Calculated properties

r²SCAN predicts that Ti4AgZn5 (#123) has a Bader volume averaged over Ti sites of 12.2 Å3, a Bader volume averaged over Ag sites of 17.3 Å3 and a Bader volume averaged over Zn sites of 17.6 Å3.